Calculated properties

ScGa₂AlO₆ in R3, rhombohedral
functional: PBE
volume: 10.2 Å³ per atom